Calculated properties

According to DFT (PBEsol), Ag2ZnSiSe2Te2 [C2] (+1% uniaxial strain along [100]) has a calculated energy gap of 0.25 eV.
At the DFT (PBEsol) level, YGa2Sb [P4/mmm] shows an average volume per atom of 21.2 Å3/atom.
At the SCAN+rVV10 level, rhombohedral GaHf6N [No. 148] (remark: doubtful: it includes the strain energy of another functional's geometry) shows a ΔHf of -0.61 eV per atom.
At the SOGGA level, MgZr3Ir2NiZn2 [Amm2] shows a mean density of states in a window of roughly ±0.2 eV centred on EF of 0.680 states/eV per atom.
At the DFT (PBEsol) level, hexagonal ZrS [No. 186] shows a ΔHf of -1.18 eV per atom.
At the r²SCAN+D3(BJ) level, triclinic Pt2Sn2S6TeSe [No. 1] (remark: doubtful) shows an electron band mass of 0.32 mₑ.
At the DFT (PBEsol) level, tetragonal Fe4Hf5Ge [No. 123] shows a calculated energy gap of 0.00 eV.
According to HSE12s, W3Ta2MoAl2 [Pm] has a calculated energy gap of 0.00 eV.
At the DFT (r2SCAN) level, cubic In2Ca6O [No. 225] shows a lattice parameter along the a axis of 9.955 Å, a density ρ of 3.273 g/cc, an average nearest-neighbour interatomic distance of 2.657 Å, a distance from calcium to the closest atom in its first coordination shell of 2.410 Å and a maximum first-shell bond length around calcium of 2.410 Å.
At the PET-OMat-S (machine-learned potential) level, rhombohedral Be3Mn4S6Se [No. 160] shows a ΔHf of -0.66 eV per atom.
At the DFT-LDA level, AgGa2S3Br [Cm] shows an electron band mass of 0.21 mₑ.
According to DFT (r2SCAN), RuNiAl2 [P4/mmm] (+3% biaxial strain in the (100) plane) (remark: doubtful) has a strain energy of 26.27 meV atom⁻¹.